First-principles data

## ScHfN2(10-14) slab (space group R-3m)
the study of adsorption in HSE06+D4 (starting from r2SCAN's structures) results
ΔE_ads of H (HSE06-D4): -0.27 eV

## Zr3AlN (space group Cmcm), (010) surface
the study of adsorption in HSE06+D4 (starting from r2SCAN's structures) results
ΔE_ads of H (HSE06-D4): -0.758 eV

## Ba3MgSb2O9 (space group P63/mmc), (11-20) surface
the study of adsorption in HSE06+D4 (starting from r2SCAN's structures) results
remark: at this coverage
ΔE_ads of H (HSE06-D4): 0.328 eV

## AgCuSnTe3(001) slab (space group P21/m)
the study of adsorption in HSE06+D4 (starting from r2SCAN+rVV10's structures) results
ΔE_ads of H (HSE06-D4): -0.09 eV
E_ads of CO (HSE06+D4): -0.18 eV
HSE06-D4 adsorption energy of H relative to that of CO: 0.10 eV

## Zr4AsTe5(100) slab (space group C2/m)
the study of adsorption in HSE06+D4 (starting from r2SCAN's structures) results
ΔE_ads of H (HSE06-D4): 0.40 eV

## Ti4CuN2 (space group Cmcm), (130) surface
the study of adsorption in HSE06+D4 (starting from r2SCAN+rVV10's structures) results
ΔE_ads of H (HSE06-D4): -1.42 eV

## TiNb2C3(131) slab (space group C2/m)
the study of adsorption in HSE06+D4 (starting from r2SCAN's structures) results
ΔE_ads of H (HSE06-D4): -0.03 eV

## RuCuGa2(110) slab (space group Cmme)
the study of adsorption in HSE06+D4 (starting from r2SCAN's structures) results
ΔE_ads of H (HSE06-D4): -0.64 eV
ΔE_ads of N (HSE06-D4): 0.24 eV
ΔE_H* − ΔE_N* at the HSE06-D4 level: -0.89 eV

## anti-Ruddlesden-Popper Ca4Sb2O(001) slab
the study of adsorption in HSE06+D4 (starting from r2SCAN+rVV10's structures) results
remark: at this coverage
ΔE_ads of H (HSE06-D4): 1.47 eV

## CsLaZnTe3 (space group Cmcm), (010) surface
the study of adsorption in HSE06+D4 (starting from r2SCAN+rVV10's structures) results
ΔE_ads of H (HSE06-D4): 1.54 eV

## Nb2AlC MAX phase (space group P63/mmc), (10-10) surface
the study of adsorption in HSE06+D4 (starting from r2SCAN's structures) results
ΔE_ads of H (HSE06-D4): -0.75 eV

## β-MoB2(10-14) slab (space group R-3m)
the study of adsorption in HSE06+D4 (starting from r2SCAN's structures) results
ΔE_ads of H (HSE06-D4): -1.07 eV

## D022-TiGa3(112) slab, slab: large
the study of adsorption in HSE06+D4 (starting from r2SCAN's structures) results
ΔE_ads of H (HSE06-D4): -0.33 eV

## ZrVGe(001) slab (space group I4/mmm)
the study of adsorption in HSE06+D4 (starting from r2SCAN's structures) results
ΔE_ads of H (HSE06-D4): -0.68 eV
E_ads of OH (HSE06+D4): -1.88 eV
HSE06-D4 adsorption energy of H relative to that of OH: 1.20 eV

## NaNi4As3(102) slab (space group P4/mmm)
the study of adsorption in HSE06+D4 (starting from r2SCAN's structures) results
ΔE_ads of H (HSE06-D4): 0.11 eV
E_ads of CO (HSE06+D4): -1.37 eV
HSE06-D4 adsorption energy of H relative to that of CO: 1.48 eV

## SrGaN(001) slab (space group P4/nmm), slab: large
the study of adsorption in HSE06+D4 (starting from r2SCAN's structures) results
ΔE_ads of H (HSE06-D4): -0.66 eV